Simulation summary

| Formula | Space group | Method | Remark | Result | measured |
|---|---|---|---|---|---|
| (201)-oriented Hf2Sn surface | C2/m, monoclinic | DFT (r2SCAN) | - | work function 3.62 eV | - |
| (001)-oriented Bi10OPbSe8Y surface | Cm, monoclinic | DFT (r2SCAN) | on the Se side of (001), O next to Y, H to O | energy of H2O's fragments side by side in r2SCAN -1.16 eV | - |
| Al2Ga2MgSe6Te2Zn | C2, monoclinic | r2SCAN+rVV10 | - | bulk modulus 41 GPa | - |
| Al5BeLi4Mg4NaTe20Zn5 | I-4, tetragonal | hybrid DFT (HSE06) | - | calculated band gap 2.76 eV | - |
| CaLi2O4Ti | I-42m, tetragonal | hybrid DFT (HSE06) | - | calculated band gap 6.25 eV | - |
| rhombohedral lanthanum aluminum oxide | - | DFT (r2SCAN) | - | calculated least direct gap 4.45 eV | band gap = 5.6 eV (perovskite) |
| In2MgNi3 | P-3m1, trigonal | DFT (r2SCAN) | - | net magnetic moment 0.00 μB/atom | - |
| FMgO4SiY | C2/c, monoclinic | r2SCAN+rVV10 | - | volume 11.1 Å³/atom | - |